Simulation summary

NaAlS2 [R-3m] by HSE06 hybrid DFT -> calculated minimum direct energy gap 4.12 eV